We ran LDA on Al2CuCo in Pmn2_1 and found that its average DOS within approximately ±0.2 eV of the Fermi level is 0.467 states/eV per atom.
We ran PBEsol on Ti2ZrHfN4 in R-3m and found that its average DOS within approximately ±0.2 eV of the Fermi level is 0.383 states/eV per atom.
When a (100) film of IrO2 (around 11 angstroms thick, outermost oxygen swapped out for selenium) is calculated with PBEsol, the average DOS within approximately ±0.2 eV of the Fermi level is 0.689 states/eV per atom.
We ran PBE on a (311) film of Pd (around 10 angstroms thick, outermost palladium swapped out for copper) and found that its average DOS within approximately ±0.2 eV of the Fermi level is 1.641 states/eV per atom.
We ran PBE on MoSi2-type Hf2Cu in I4/mmm and found that its average DOS within approximately ±0.2 eV of the Fermi level is 0.478 states/eV per atom and its average electron speed at the Fermi level is 4.263 10⁵ m/s.
When a sheet of Fe2SeTe in P4mm (1 layer) is calculated with LDA (remark: doubtful), the average DOS within approximately ±0.2 eV of the Fermi level is 0.922 states/eV per atom and the spin polarization P close to the Fermi level is 29.67 %.
We ran r2SCAN on a (101)-oriented CuO surface in P4_2/mmc (slab thickness = 7.7 Å) and found that its average DOS within approximately ±0.2 eV of the Fermi level is 0.693 states/eV per atom.
When a (111) film of AlSc3 (around 10 angstroms thick, outermost scandium swapped out for zirconium) is calculated with MS2, the average DOS within approximately ±0.2 eV of the Fermi level is 1.237 states/eV per atom.